Calculations on Ga5PAs4 in R3m with DFT (LDA) yield a hole effective mass (harmonic mean over directions) of 0.081 m_e.